- Au monomer on Pt(100): r²SCAN+rVV10 (remark: this method missed its lab check on barriers) minimum activation energy for surface diffusion by hopping 0.666 eV, activation barrier for atomic exchange between the adatom and the surface layer 0.603 eV